We ran r2SCAN on O diffusion in bulk bcc W (remark: this method missed its lab check) and found that its ΔE_m, O interstitial is 0.17 eV. When O diffusion along the coincidence interface of Cu(111) with Ta-terminated trigonal Ta2N(0001) (commensurate 13:9 interface supercell, rotated 13.9°, Ta2N strained -1.2%/-1.2%) is calculated with r2SCAN (remark: this method missed its lab check; an idealized interface), the interstitial O E_m ∥ [-101] is 1.47 eV and the interstitial O E_m ∥ [1-21] is 1.47 eV.